With r²SCAN+D3(BJ), we obtain for a 2D form of ScSbSeTe₂ (R3m) (3L) a computed electronic band gap of 0.00 eV.